PdCd in P63/mmc was studied in r²SCAN, where its bulk modulus equals 112 GPa.
Within PBEsol, LiSb3Te2 in #164 is found to have an energy of formation of -0.2 eV per atom.